Simulation summary

r2SCAN+rVV10 gives antipolar orthorhombic (Pbca) ZrO2 (clamped to the polar phase's (011) plane at +1% biaxial strain, in its own lowest orientation) an ECN(Zr) of 6.8, a mean bond length at Zr sites of 2.159 Å, an ECN(O) of 3.4 and a mean bond length at O sites of 2.157 Å.
r2SCAN+rVV10 gives antipolar orthorhombic ZrO2 (Pbca) with 3.12% N substitution on the anion sublattice and 1.56% compensating vacancies on the O sublattice (coherent with the polar phase's (001) plane at +2% biaxial strain, in its own energetically preferred orientation, Zr32O61N2 simulation cell) an ECN(Zr) of 6.7, a mean bond length at Zr sites of 2.161 Å, an ECN(O) of 3.4, a mean bond length at O sites of 2.160 Å, an ECN(N) of 3.8 and a mean bond length at N sites of 2.143 Å.